| crystal | symmetry | system | method | remark | result |
|---|---|---|---|---|---|
| H₂O on Ru(0001) with 1.9 chd nm⁻² preadsorbed | - | 1.59 nm² cell, chd: 1,3-cyclohexadiene | RPBE//rev-vdW-DF2 | the same calculation in rev-vdW-DF2 missed its lab check on clean surfaces | adsorption energy, with more negative values meaning stronger binding -0.01 eV |
| clean Si(001)-2×1 | - | band of the rock of SnH2 bonded to Ge (mixed with the torsion of SnH2 bonded to Ge; one mode per cell) at the reacting site after the step SnH4(g) → SnH3* + H* (at neighbouring atoms of two dimers in one row (bare Si and bare Ge)), 2.4 nm² cell | rev-vdW-DF2 | the product may have lower forms | harmonic vibrational frequency 366 cm⁻¹ |
| low-density a-InGaZnO₄ model with ρ = 5.24 g·cm⁻³ | - | O atom (bonded to 1 Ga and 2 Zn; 3.15 Å from the defect) at an O vacancy with one H 2.8 Å away (charge -1; as H on metal; the missing O was bonded to 2 Ga and 2 Zn; the metals nearest to the vacant site are Ga at 1.5 Å, Ga at 1.6 Å, Zn at 2.5 Å, Zn at 2.8 Å and Ga at 3.6 Å) | DFT-r2SCAN | not checked against measurements; a learned potential made the glass; metals trap two of the electrons, and in HSE06 such forms are almost never as stable as charge +1; without the cell's charged background, about 0.2 eV higher per unit of positive charge; with the core hole its sign may differ | initial-state oxygen 1s core-electron binding energy minus its mean value in the film without defects -0.69 eV; initial-state ΔBE(O 1s) vs. the same atom without the defect -0.18 eV |
| Si-terminated C49-TiSi₂(021) slab with N in a subsurface interstitial position | - | axes a < c < b, the most weakly bound atom of an adsorbed layer of 4.9 N atoms/nm² (4 per cell), with the others left on the surface, most stable site 2.37 to 4.73 Å deep | rev-vdW-DF2 | this method missed its lab check on pure metals; the real surface would probably be partly covered by its own adatoms | energy relative to the N adatom 1.89 eV |
| Ir(111) (clean) | - | band of the Al-C stretch of CH3 bonded to Al (mixed with the rock of CH3 bonded to Al; one mode per cell) at the reacting site before the step Cl* + AlMe2* → AlMe2Cl (earlier: AlMe2Cl monomer dissociates at its bond to Cl), simulation cell of 1.0 nm² | r2SCAN+rVV10 | such values missed their lab check in r2SCAN+rVV10 | harmonic vibrational frequency 679 cm⁻¹; harmonic freq. (deuterated, H → D) 630 cm⁻¹ |
| cubic Mo₃Si | Pm3̄n | vacancy-assisted Zr migration, substitutional on the Mo site, paired with V_Mo | DFT-r2SCAN | not checked against measurements; activation energies built on it missed their lab check | migration barrier in all three dimensions 3.73 eV; maximum saddle-point energy of the dopant-moving jumps, with the lowest dopant–vacancy pair as zero 3.60 eV |
| amorphous In-Ga-Zn oxide (In:Ga:Zn = 3:2:1) | - | O atom (bonded to 4 In at 2.10 to 2.64 Å), defect-free, quenched sample 8 | r2SCAN with semicore states | such values missed their lab check; a learned potential made the glass | oxygen-17 quadrupolar coupling C_Q 3.08 MHz |
| amorphous InGaZnO_x (In/Ga/Zn molar ratio 1/3/6) | - | O atom (neighbours Ga at 1.83 Å (which has 4 O), Zn at 1.93 Å (4 O), Zn at 1.93 Å (4 O)), no defects, quench #7, broadening = 1 eV, energy calibrated to expt. ZnO peak | LAK with a full core hole on r2SCAN geometries | not checked against measurements; a learned potential made the glass | O K-edge σ_abs at peak 1 of 2 0.87 Mb; cross section at the 2nd of 2 maxima in the O K-edge NEXAFS 1.10 Mb |
| gas-to-solid reaction forming one HfSi(s) from HfCl₄(g) and 3 SiH₃N(CH₃)₂(g), with 3 HN(CH₃)₂(g), 2 SiCl₂(g) and 3 H₂(g) as by-products | - | - | r2SCAN+rVV10//rev-vdW-DF2 | this method missed its lab check, putting depositions too far uphill | electronic reaction energy ΔEr 4.86 eV; reaction free energy ΔG(T = 200 °C, pi = 1 bar for each gas) 2.48 eV; reaction free energy ΔG(T = 300 °C, pi = 1 bar for each gas) 1.98 eV; reaction free energy ΔG(T = 400 °C, pi = 1 bar for each gas) 1.49 eV |
| diamond-cubic Ge | Fd3̄m | Bi–vacancy pair (E center) (Vac_Ge–Bi_Ge), at the measured lattice, charge 0, spin 1/2, about Cs symmetry, nucleus: Ge with 4 Ge at 2.45 to 2.48 Å, 4.2 Å from the atom with the most spin, mean of 2 alike | DFT-HSE06 | probably depends on the cell's size; sensitive to the k-mesh; rough, as it's sensitive to the k-mesh; the isotropic part lacks core polarization | isotropic ⁷³Ge hyperfine constant -3.56 MHz; ⁷³Ge anisotropic hf coupling A_aniso (A∥ = A_iso + 2A_aniso) -1.45 MHz |
| the reaction cyclo[CH(O)CH2CH2CHCHCH2CH2CH]* → cod* + O* on Rh(100) | - | cod: 1,5-cyclooctadiene | harmonic transition-state theory on optB88-vdW//rev-vdW-DF2 | the same calculation in rev-vdW-DF2 missed its lab check on barriers | log₁₀ of the forward rate constant kf (s⁻¹) at 200 °C 5.7; log₁₀ of the forward rate constant kf (s⁻¹) at 300 °C 7.1; log₁₀ of the forward rate constant kf (s⁻¹) at 400 °C 8.1; log10 of the reverse reaction rate per site in s⁻¹ at unit coverages and 300 °C 1.8 |
| Si3Ge (P-4m2) with O on 6.25% of the Ge sites (7.5×10²⁰ cm⁻³) | - | ordered alloy, periodic array of neutral dopants, at the undoped r2SCAN lattice, site symmetry mm2, no spin-orbit coupling | DFT-r2SCAN | not checked against measurements | energy of the conduction valley at 0.33 of the way from Γ to Z relative to the band edge in the undoped host 0.189 eV; change upon doping in the energy offset from the CBM of the conduction valley at fractional position 0.33 on the path from Γ to Z -0.239 eV |
| cubic Mo | Im3̄m | (100) cleavage through a layer of substitutional Ge on Mo sites, 1 Ge per 4 primitive in-plane unit cells (planar density 2.52 × 10¹⁴ cm⁻²), electrically neutral cell, fracture plane between layers initially 1.58 Å apart | PBEsol on rescaled r2SCAN geometries | not checked against measurements; may be of another magnetic state | change in the work of rigid separation from the pure host value, per germanium atom -2.09 eV; maximum traction under rigid separation (estimated at the r2SCAN peak-traction opening) 39.1 GPa; estimated change in peak cohesive stress (σ_max − σ_max,pure)/σ_max,pure at the r2SCAN peak-traction opening -7.3 % |
| layered hexagonal ZnS doped with 25 cat% Ca, held flat | - | cell and ions relaxed to zero stress, single Zn₃₆Ca₁₂S₄₈ SQS cell | r2SCAN+rVV10 | - | effective coordination of Zn atoms 3.5; mean bond distance of Zn to its bonded neighbours 2.346 angstrom; effective coordination of Ca atoms 4.8; mean bond distance of Ca to its bonded neighbours 2.706 angstrom; effective coordination of S atoms 3.5; mean bond distance of S to its bonded neighbours 2.405 angstrom |
| reaction Mo(PF3)* → Mo* + PF3* on Si-terminated hexagonal MoSi2(10-11) | - | - | RPBE//rev-vdW-DF2 | this method puts whole depositions too far uphill | ΔE_rxn (species adsorbed separately) 0.48 eV |
| oxidative addition IrH(PF₃)₃(g) + HCl(g) → IrH₂Cl(PF₃)₃(g) | - | - | ωB97X-D3(BJ) | - | Hirshfeld charge of the iridium atom in the product -0.12 e |